DFT results

When Mg2SSe (I41/amd) is calculated with TM, the theoretical E<sub>g</sub>^dir is 2.506 eV. We ran MACE-MPA-0+D3(BJ) (machine-learned potential) on cadmium mercury zinc sulfide (CdHgZn<sub>4</sub>S<sub>6</sub>) (P3m1, #156) and found that its formation enthalpy is -0.70 eV per atom. We ran M06-2X on ZrSeTe (I2<sub>1</sub>2<sub>1</sub>2<sub>1</sub>, #24) ([010] axis strained uniaxially by -0.5%) and found that its theoretical band gap is 3.75 eV. When intermetallic Pt<sub>5</sub>Al<sub>3</sub> (Pbam, #55) is calculated with HSE03, the theoretical band gap is 0.00 eV. When SrCu2GeSe4 (I-42m) is calculated with PBEsol+D3 (remark: doubtful: it includes the strain energy of another functional's geometry), the formation enthalpy is -0.62 eV per atom. We ran HSE on chromium iron gallium nitride (Cr<sub>2</sub>FeGaN) (P4/mmm, #123) and found that its near-Fermi-level density of states (DOS, window half-width ≈ 0.2 eV) is 0.205 states/eV per atom, its spin polarisation near the Fermi level is 63.22 % and its highest spin magnetic moment among all atomic sites is 3.136 μB. We ran GLLB-SC on Bi2Te2ICl (P3m1) and found that its theoretical E<sub>g</sub>^dir is 1.845 eV. We ran GGA-PBEsol on beta-GaCuO<sub>2</sub> ([001] axis strained uniaxially by -2.4%) and found that its strong-absorption onset (α = 10 μm⁻¹) is 1.949 eV, its R(589 nm) is 19.68 %, its optical constant n at 589 nm is 2.433, its imaginary part of the refractive index at 589 nm is 0.576, its optical constant n at 193 nm is 1.862 and its imaginary part of the refractive index at 193 nm is 0.820. When iron cobalt platinum nitride (FeCo<sub>2</sub>PtN) (P4/mmm, #123) (+2% isotropic strain within the (001) plane) is calculated with GGA-PBEsol, the theoretical band gap is 0.00 eV. When C<sub>22</sub>H<sub>24</sub>S<sub>2</sub> (P-1, #2) (at 3 gigapascals) is calculated with optB88-vdW (remark: doubtful), the reciprocal of the direction-averaged inverse hole effective mass is 1.994 m₀. When Zn<sub>4</sub>Be<sub>3</sub>S<sub>5</sub>Se<sub>2</sub> (R3m, #160) ([1-100]–[0001] shear strain: +4.5%) is calculated with GGA-PBEsol, the m<sub>e</sub>* is 0.23 m₀. When pyrite-type GeN<sub>2</sub> is calculated with HSE, the theoretical E<sub>g</sub>^dir is 4.583 eV and the median optical transition energy is 10.33 eV. We ran PET-OMat-S (machine-learned potential) on CsMg4SbAs2 (P4/mmm) (+2% biaxial strain in the (100) plane) and found that its mean atomic volume is 30.6 Å^3/atom. We ran GGA-PBEsol on SnCuNi<sub>3</sub>Ca<sub>2</sub>Si (P3m1, #156) (remark: without LO-TO splitting) and found that its highest Γ-point phonon frequency is 297 1/cm. When potassium palladium silver oxide (K<sub>5</sub>PdAgO<sub>2</sub>) (P4/mmm, #123) is calculated with HSE, the mean atomic volume is 29.6 Å^3/atom. We ran DD-r2SCANH on PbSrPBr (R3m) and found that its theoretical band gap is 2.26 eV.